Computed values

formula  space group  case  functional  Tr(κph)/3 at T = 300 K from the phonon Boltzmann equation at the r2SCAN level, with one atomic species assigned a different mass [W/mK]  largest principal value of the r2SCAN BTE lattice thermal conductivity tensor at 300 K with the mass of one element artificially altered [W/mK]  lattice thermal conductivity along the least conductive direction at 300 K (BTE, r2SCAN, one element's atomic mass modified) [W/mK]  r2SCAN-BTE phonon thermal conductivity anisotropy factor (highest/lowest direction) at 300 K after changing the atomic mass of one element  κ_lat (avg., isotopically pure, 300 K, r2SCAN-BTE, mass of one element modified) [W/mK]  average frequency-normalised phonon broadening at 300 K from Boltzmann transport in r2SCAN with a modified mass for one element [%]
tetragonal Al2MgSiN4  No. 121  temperature: 300, mass of: Mg, mass: 137.0  Boltzmann equation in r2SCAN, with Mg's mass set to 137  61.44  63.67  56.98  1.12  67.00  0.37